Calculated properties

At the r²SCAN+rVV10 level, a slab model of the tetragonal Hf0.5Zr0.5O2 (101) surface (P42/nmc, free-standing, 6 cation layers) (indexed on a 3.6 × 3.6 × 5.2 Å cell, Hf and Zr in alternate planes, bare, doped with 1 Ti for Hf per 45 Å² cell, dopants in the second cation layer) (remark: not checked against measurements; the k-mesh can miss a band edge) shows a dopant-side surface ionization potential of 7.16 eV, an ionization energy I of the face farther from the dopants of 7.11 eV, an electron affinity χ on the dopant side of 3.78 eV, an electron affinity χ on the far side of the film of 3.72 eV and a computed electronic band gap (counting any surface states) of 3.39 eV.
According to r²SCAN+rVV10, Hf0.5Zr0.5O2:(Y,Ta) in the polar Pca2₁ phase, on 12.5% and 12.5% of cation sites respectively (stress-free, one quasi-random Hf12Zr12Y4Ta4O64 cell, uniform polarization reversal through the tetragonal structure) (remark: this method missed its lab check; real films switch at far lower fields) has an Ec (intrinsic, max. path slope, forward) of 10.4 MV/cm and an intrinsic coercive field from the maximum slope of the switching path, backward of 11.5 MV/cm.
According to r²SCAN-D4//ωB97X-D3(BJ), dissociative electron attachment to gas-phase Si(OH)3 forming OH⁻ and Si(OH)2 (remark: not checked against measurements) has a thermochemical threshold at 0 K of 1.98 eV.
According to r²SCAN+rVV10, H-capped Si0.5Ge0.5(100)-(2×1) (one H per dimer atom) after uptake of 3.3 HF per nm² (1.23 nm² cell) (remark: a rebuilt layer, which a real surface needn't reach; one random arrangement of the alloy) has a ⟨q_Bader⟩ before modification, surface Ge sites taking up 1 added H of 0.09 e, a mean net atomic charge (Bader) after modification, surface Ge with 1 added H neighbours of 0.46 e, a mean length of the intact back bonds to Ge, Si before the modification (surface Ge bonded to 1 H of the added atoms) of 2.412 Å and a mean length of the intact back bonds to Ge, Si after the modification (surface Ge bonded to 1 H of the added atoms) of 2.387 Å.
At the rev-vdW-DF2//r²SCAN+rVV10 level, the reaction Mo(CO)6 → Mo(CO)5* + CO on amorphous Si3N4 with 4.3 F and 4.3 NH per nm² (1.16 nm² cell) (remark: r2SCAN+rVV10 missed its lab check on barriers; its edge-sharing tetrahedra may be unusually reactive; one patch of a glass that a learned potential made; the slab has a lower form) shows an Ea from the adsorbed state of 1.38 eV and a transition-state energy referenced to the reactants at infinite separation of 0.89 eV.
According to RPBE + transition-state theory with a kT/h prefactor, oxygen vacancy near the a-HfO2/a-InGaZnO4 interface (6.7 Å into the amorphous InGaZnO4 from interface 2, total charge 0, reaction: the O vacancy + H2 → 2 H on its cations) (remark: one path at one site in one model; may include a change elsewhere in the stack; the reactants have a lower arrangement; not checked against measurements) has a log10(kf/s⁻¹) with zero-point energy correction at 125 °C of 5.9 and a log10(kf/s⁻¹) with zero-point energy correction at 400 °C of 9.0.
At the DFT-LDA level, polar Pca2₁ HfO2 containing Mg on 3.12% of cation sites together with compensating O-site vacancies on 1.56% of O sites ((001) film at +3% biaxial strain, one quasi-random Hf31MgO63 cell, uniform polarization reversal with the polar and spacer layers swapping roles) (remark: the same calculation in r2SCAN+rVV10 missed its lab check; real films switch at far lower fields) shows an Ec (intrinsic, max. path slope, forward) of 40.6 MV/cm and an intrinsic coercive field from the maximum slope of the switching path, backward of 38.4 MV/cm.
At the RPBE//rev-vdW-DF2 level, the reaction AlFI3* → AlFI2* + I* on Al-terminated Al3Ti(110) (remark: this method puts whole depositions too far uphill) shows an energy change of the surface reaction, each species adsorbed on its own of -0.69 eV.
According to r2SCAN meta-GGA, an O atom (bonded to 1 In, 1 Ga and 2 Zn; to 1 In, 1 Ga and 1 Zn without the defect; 3.95 Å from the defect) at an O vacancy holding one H (charge +1; as H on metal; the missing O was bonded to 1 In, 1 Ga and 2 Zn; nearest metals Ga at 1.9 Å, Zn at 2.0 Å, In at 2.1 Å, Zn at 2.6 Å and Ga at 3.5 Å) in a-InGaZnO4 (cooling rate 270 K/ps) (remark: such values missed their lab check; a learned potential made the glass) has a C_Q(¹⁷O) of 1.42 MHz and an asymmetry parameter η of the electric field gradient tensor of 0.84.
At the r²SCAN + Landauer transport level, the Ti-terminated rock-salt TiN(111) / Al-terminated θ-CuAl2(110) junction (listed from the bottom up, matched at 19:7 surface cells, strained by up to 1.4%, each crystal's close-packed rows turned from the last one's by 10°) (remark: this method missed its lab check on sharp joins of pure metals; an idealized interface; may not be converged) shows a resistance–area product (RA) of 2.18 fΩ m², an average interface reflection coefficient for electrons coming from the TiN below of 75.6 %, a R̄ (incident from the upper CuAl2) of 64.7 % and a Landauer conductance per unit cross-sectional area of 0.3212 ×10¹⁵ S/m².
At the DFT (PBEsol) level, wurtzite GaN with Sc on 16.7% of the cation sites ((0001) film at -1% biaxial strain, one quasi-random Ga40Sc8N48 cell, uniform polarization reversal through the layered hexagonal structure) (remark: the same calculation in r2SCAN+rVV10 missed its lab check; real films switch at far lower fields) shows an Ec (intrinsic, max. path slope, forward) of 37.6 MV/cm and an intrinsic coercive field from the maximum slope of the switching path, backward of 37.9 MV/cm.
According to transition-state theory on r²SCAN+rVV10, the reaction Si-O + H2O → Si-OH + H-O of one molecule with one Si-O bond in borosilicate glass with four B to 15 Si (modelled as Si30B8O72) (at one 1.62 Å bond picked as typical, with the attacked Si bonded to 4 O, and the leaving O to 2 Si at an angle of 136° to the bond) (remark: not checked against measurements; the glass is a bond-switching model; may be several orders of magnitude too high; the highest of 2 saddles; rough, as the saddle's unstable mode wasn't resolved; no tunnelling or back reaction) has a log10(k/s⁻¹) at 25 °C, with the molecule already next to the bond of -9.8 and a log10 of the number of reactions per bond per second at 25 °C when equilibrated with the gas at 1 bar of -17.2.
At the rev-vdW-DF2 level, the reaction AlF2* → AlF* + F* on Al/Rh-terminated RhAl(110) shows an Al-F bond length in the transition state (breaking bond) of 2.54 angstrom, a magnitude of the imaginary vibrational wavenumber at the saddle point, slab kept rigid of 134 cm⁻¹, a Bader charge on the adsorbate in the transition state (net) of 0.03 e and a zero-point vibrational energy correction to the forward reaction barrier of -0.02 eV.
At the harmonic transition-state theory on r²SCAN+rVV10//rev-vdW-DF2 level, CH2C(C)CC(CH)CH* dissociation into CH2C(C)CCCH* and CH* on Ru(10-15) (remark: the same calculation in rev-vdW-DF2 missed its lab check on barriers) shows a decadic logarithm of the forward rate coefficient in s⁻¹ at 200 °C of 6.5, a decadic logarithm of the forward rate coefficient in s⁻¹ at 300 °C of 7.7, a decadic logarithm of the forward rate coefficient in s⁻¹ at 400 °C of 8.6 and a log10 of the reverse rate coefficient in s⁻¹ per surface site at 300 °C, for unit coverages of the reacting species of -3.1.
According to RPBE ΔSCF on r²SCAN+rVV10 geometries, an O atom (bonded to H and C, and to Ir of the surface) of intact adsorbed iPrOH on pristine iridium (111) substrate (coverage 0.98 per nm²) (remark: not checked against measurements) has a core-level O 1s binding-energy shift (relative to O bonded to H and C in gaseous iPrOH, after adding the adsorbate-free surface's work function) of -0.55 eV.
At the ωB97M-V//r²SCAN+rVV10 level, the reaction [C2F3O2]* + MoO2Cl2 → Cl* + [C2F3O2]MoO2Cl* at a full inhibitor layer of CF3COOH (bound by CF3COOH + OH* → C2O2F3* + H2O; 3.6 per nm²), less one molecule per cell, on amorphous Al2O3 surface bearing 7.2 OH groups per nm² (1.11 nm² cell) (remark: not checked against measurements; in the adsorbed product the ligand only bridges to the surface; one patch of a glass that a learned potential made; the slab has a lower form) shows a reaction energy from the separated reactants to the adsorbed products of 0.17 eV.
According to r2SCAN meta-GGA, Mn_Zr in ferroelectric orthorhombic zirconium(IV) oxide (remark: this charge state isn't settled) has a r_min(Mn–O), charge state q = +3 of 1.63 angstrom, a manganese displacement from the lattice site in the +3 charge state of 0.27 angstrom, a r_min(Mn–O), charge state q = +1 of 1.88 angstrom and a manganese displacement from the lattice site in the +1 charge state of 0.38 angstrom.
At the r²SCAN+rVV10 level, the reaction SiH2Cl2(g) → SiH2Cl* + Cl* (dissociative adsorption) at the two atoms of one dimer (bare Si and bare Si) on H-covered silicon (001) surface with 2×1 periodicity, apart from the reaction site, containing one Sb atom in the nearest like top-layer site not bonded to the reaction site (no H on Sb, 2.36 nm² cell) (remark: this method missed its lab check on barriers) shows an activation barrier from the adsorbed state of 0.05 eV, an apparent barrier referenced to separated reactants of -0.37 eV, a barrier for the reverse reaction of 2.07 eV and an overall energy barrier (largest rise from any state to a later one) of 0.05 eV.
According to transition-state theory on rev-vdW-DF2//r²SCAN+rVV10, Mo(CO)6 adsorbed on a full inhibitor layer of 1,2,4-triazole (bound by triazole → C2H3N3*; 2.7 per nm²), less one molecule per cell, on bare W(110) (1.48 nm² cell) (remark: not checked against measurements; with estimated vibrations) has an Arrhenius activation energy of molecular desorption at 250 °C of 4.55 eV, a base-10 logarithm of the rate constant for desorption of the intact molecule in s⁻¹ at 150 °C of -34.8, a base-10 logarithm of the rate constant for desorption of the intact molecule in s⁻¹ at 250 °C of -24.4 and a base-10 logarithm of the rate constant for desorption of the intact molecule in s⁻¹ at 350 °C of -17.3.
At the PBEsol + Boltzmann transport with a constant mean free path level, Li2RhGa (F-43m, #216) (r2SCAN structure) (remark: not checked against measurements) shows a relative resistivity change in a transverse magnetic field (orbital effect, averaged over three axes, B times mean free path of 100 T nm) of 0.60 %, a relative resistivity change in a transverse magnetic field (orbital effect, averaged over three axes, B times mean free path of 1000 T nm) of 20 %, an ordinary (orbital) longitudinal magnetoresistance averaged over three axes at a field–mean-free-path product of 100 T nm of 0.22 % and an ordinary (orbital) longitudinal magnetoresistance averaged over three axes at a field–mean-free-path product of 1000 T nm of 5.4 %.
According to LAK on r²SCAN+rVV10 geometries, 2H-phase MoSe2 (P63/mmc) with 3.12% V-for-Mo substitution (dopant concentration 5.0×10²⁰ cm⁻³) (bulk layered crystal, periodic array of neutral dopants, at the undoped r2SCAN+rVV10 lattice, no spin-orbit coupling) (remark: the same calculation in HSE06 missed its lab check; the sampled k-points may miss some valleys) has a m*h,opt of 1.04 m_e and a bare plasma energy of 0.817 eV.
According to HSE06 on r²SCAN geometries, an O atom (bonded to 2 Ga and 1 Zn; 2.89 Å from the defect) at interstitial H (charge -1; as a hydroxyl; nearest metals Ga at 2.2 Å, Ga at 2.4 Å, Zn at 2.4 Å, Zn at 2.6 Å and Zn at 2.7 Å) in amorphous Ga-Zn oxide (Ga:Zn = 1:1) (remark: such values missed their lab check; a learned potential made the glass; metals trap two of the electrons, and in HSE06 such forms are almost never as stable as charge +1; includes a lasting rearrangement of the glass) has a C_Q(¹⁷O) of 6.48 MHz.
According to HSE06-D3(BJ)//r²SCAN+rVV10, the reaction [C2H3O2]* + Ru(tmm)(CO)3 → [C2H3O2]Ru(tmm)(CO)2* + CO (Ru(tmm)(CO)3 = tricarbonyl(trimethylenemethane)ruthenium) at a full inhibitor layer of acetic acid (bound by AcOH + OH* → C2H3O2* + H2O; 4.1 per nm²), less one molecule per cell, on amorphous TiO2 surface bearing 4.1 OH groups per nm² (1.46 nm² cell) (remark: not checked against measurements; an unconfirmed saddle; one patch of a glass that a learned potential made) has a transition-state energy referenced to the reactants at infinite separation of 1.16 eV and an Ea from the adsorbed state of 2.09 eV.
At the HSE06 on r²SCAN geometries level, an O atom (neighbours Zn at 1.94 Å (which has 3 O), Zn at 1.96 Å (4 O), Zn at 1.97 Å (4 O), Zn at 2.06 Å (4 O); 3.21 Å from the defect) at an O vacancy (charge +1; the missing O was bonded to 4 Zn; nearest metals Zn at 1.8 Å, Zn at 2.0 Å, Zn at 2.2 Å, Zn at 2.7 Å and Zn at 3.6 Å) in amorphous GaZnO_x (Ga/Zn = 1/5) (remark: a learned potential made the glass; this form is never the stable one in HSE06) shows an integrated s spin density within the atom's PAW sphere of 0.005 electrons and an atomic p spin population (PAW sphere) of 0.042 electrons.